Formula; Space group; System; Functional; Result
tetragonal CoPtSi4; P4/mmm, No. 123; -; HISS; highest phonon frequency at q = 0 for the cell used in the calculation 468.5 cm-1
CdAlSbSe; R3m; -2% biaxial strain in the (0001) plane; MS2; "strain energy 7.829 meV/atom; mean in-plane stress (negative in compression) -2.202 GPa"
monoclinic Ca2ZnO2Br2; C2/m, No. 12; -; r²SCAN; V/N 19.5 Å³/atom
tetragonal BeCu2Br4; I-42m, No. 121; -; HSE; computed band gap 3.59 eV